Task: estimate the DFT (LDA) result for AuK3I2 in #139.
Answer: elastic constant C33 41.06 GPa, elastic constant C44 2.99 GPa, polycrystalline Poisson's ratio ν (Hill average) 0.312, polycrystalline longitudinal sound velocity 2.462 km/s, polycrystalline shear wave velocity 1.287 km/s and Debye temperature from elastic constants 128.0 K

Task: estimate the DFT (r2SCAN) result for InAl2GaAsBi3 in #6 (at p = 1 GPa) (remark: without LO-TO splitting).
Answer: highest Γ-point phonon frequency 317 cm⁻¹

Task: estimate the vdW-DF3-opt2 result for AuRuZrSc in #99.
Answer: E_form -0.7 eV/atom

Q: What does hybrid DFT (HSE06) give for GaInCr2O8 in #44?
A: The volume is 10 Å³ per atom.

Task: estimate the DFT (r2SCAN) result for ZnHgBeSe3 in #44.
Answer: calculated Eg 1.2 eV

Task: estimate the HISS result for Au5Ni in P4/mmm.
Answer: volume 16 Å³ per atom

Q: What does HSEsol give for CdMgS2 in #123 (same cell size and shape as MgCdSe2)?
A: The lowest zone-center optical phonon frequency (negative if imaginary) is 52.66 cm⁻¹.

Task: estimate the GAM result for RbK3S2 in P-4m2 (remark: without LO-TO splitting).
Answer: highest Γ-point phonon frequency 179 cm⁻¹